Calculated properties

Calculations on the (11-20) surface plane of hexagonal Zr4AuGaN2 (zirconium gold gallium nitride) [P-6m2, hexagonal] (4.9 Å thin film) with HSE06 yield a work function φ of 3.4 eV. With r²SCAN, we obtain for a neutral O-site vacancy in cubic CaCu3Sn4O12 (calcium copper tin oxide) [Im-3, cubic] (periodic cell with 40 atoms) a calculated energy gap between occupied and unoccupied states of 0.066 eV. Calculations on monoclinic ordered Al0.75Ga0.25P0.5Sb0.5 [Pm, monoclinic] with r²SCAN yield a harmonic mean of the directional hole effective masses of 0.253 mₑ, a Hill-averaged shear modulus GH of 39.59 GPa, an isotropic Young's modulus in the Voigt–Reuss–Hill (VRH) scheme of 99.44 GPa, a ΔH_mix relative to Ga2PSb (Pmn21) and Al2PSb (Pmn21) of 17.86 meV atom⁻¹, a Poisson's ratio (Voigt–Reuss–Hill average) of 0.256 and a hardness (Vickers, empirical estimate) of 5.978 GPa. With rev-vdW-DF2, we obtain for a Bi substitutional on Se (site 2 of 5) in trigonal ordered PtS0.2SeTe0.8 [P3m1, trigonal] (1 in every 15 substituted) a DOS near EF (about ±0.4 eV) of 0.327 states/eV per atom. Calculations on a (010)-oriented monoclinic Rh-Zn-Ga compound RhZn2Ga surface [P2_1/m, monoclinic] (8.3 Å thin film) with r²SCAN yield an average nearest-neighbor distance of 2.528 Å, a distance between the top and bottom atomic planes of the slab of 6.761 Å and a shortest nearest-neighbor distance of 2.383 Å. Calculations on Cl substituting for S in Ag2Bi2O2SSe [P4mm] (1 in 4) with LDA (remark: doubtful: it includes the strain energy of another functional's geometry) yield a substitution energy E_sub of -0.1 eV. Calculations on a (100)-oriented orthorhombic ordered PtGe0.5Sn0.5 surface [Pmmn, orthorhombic] (4.0 Å thin film) with LDA yield a calculated E_gap of 0.0 eV. With PET-OMat-S (machine-learned potential), we obtain for a neutral Pd-site vacancy in tetragonal Mg-Pd-Zn-Ga compound MgPd4Zn2Ga [P4/mmm, tetragonal] (supercell size: 32 atoms, reference: pure elements) a defect formation enthalpy ΔHf of 1.6 eV.